Simulation summary

Calculations on MoO2Cl2 adsorbed on a full inhibitor layer of dichlorodimethylsilane (bound by SiMe2Cl2 + H* → SiC2H6Cl* + HCl; 3.6 per nm²), less one molecule per cell, on amorphous Al2O3 with 7.2 OH per nm² (1.11 nm² cell) with HSE06-D3(BJ)//r2SCAN+rVV10 (remark: not checked against measurements; one patch of a glass that a learned potential made; the slab has a lower form) yield an adsorption energy of the intact molecule, negative when bound of -0.84 eV.
With ωB97M-V//r2SCAN+rVV10, we obtain for tricarbonyl(1,3-cyclohexadiene)ruthenium adsorbed on a full inhibitor layer of butanal (bound by butanal → C4H8O*; 0.9 per nm²) on a-Si3N4 surface bearing 4.3 NH2 groups and 4.3 NH groups per nm² (1.16 nm² cell) (remark: not checked against measurements; one patch of a glass that a learned potential made; the slab has a lower form) an adsorption energy of the intact molecule, negative when bound of -0.88 eV.
Calculations on HCOOH adsorbed on methyl-terminated amorphous SiO2 with residual OH (2.8 Si-CH3 and 1.4 OH per nm²), a model of SiOCH (1.45 nm² cell) with optB88-vdW//r2SCAN+rVV10 (remark: not checked against measurements; one patch of a glass that a learned potential made; the slab may have a lower form) yield an adsorption energy of the intact molecule, negative when bound of -0.85 eV.
Calculations on MoO2Cl2 adsorbed on a full inhibitor layer of acetic acid (bound by AcOH → C2H3O2* + ½ H2; 7.6 per nm²), less one molecule per cell, on clean (0001) facet of Ru (1.57 nm² cell) with r2SCAN+rVV10 (remark: not checked against measurements; the adsorbed precursor is ionized, so this holds only at about one per cell) yield an adsorption energy of the intact molecule, negative when bound of -0.69 eV.
Calculations on bis(tert-butylimido)bis(dimethylamido)molybdenum adsorbed on a full inhibitor layer of 3-hexyne (bound by hexyne → C6H9* + ½ H2; 3.4 per nm²) on clean (110) facet of W (1.48 nm² cell) with rev-vdW-DF2//r2SCAN+rVV10 (remark: not checked against measurements; its electronic state is in doubt) yield an adsorption energy of the intact molecule, negative when bound of -0.72 eV.
Calculations on Hf(NO3)4 adsorbed on amorphous HfO2 with 6.7 OH per nm² (1.19 nm² cell) with r2SCAN+rVV10 (remark: not checked against measurements; a lower, reacted state exists; one patch of a glass that a learned potential made) yield an adsorption energy of the intact molecule, negative when bound of -2.53 eV.
With optB88-vdW//r2SCAN+rVV10, we obtain for bis(cyclopentadienyl)dihydridomolybdenum adsorbed on a full inhibitor layer of acetic acid (bound by AcOH → C2H3O* + O* + ½ H2; 3.9 per nm²) on bare Mo(110) (1.54 nm² cell) (remark: not checked against measurements) an adsorption energy of the intact molecule, negative when bound of -0.24 eV.
Calculations on bis(cyclopentadienyl)cobalt adsorbed on a full inhibitor layer of acetylacetone (enol) (bound by Hacac → C5H7O2* + ½ H2; 2.7 per nm²) on bare Cu(111) (1.48 nm² cell) with r2SCAN+rVV10 (remark: not checked against measurements; the inhibitors move aside, over an unknown barrier) yield an adsorption energy of the intact molecule, negative when bound of -0.72 eV.
With rev-vdW-DF2//r2SCAN+rVV10, we obtain for p-toluidine adsorbed on clean TiN (100) facet (1.16 nm² cell) (remark: not checked against measurements) an adsorption energy of the intact molecule, negative when bound of -1.30 eV.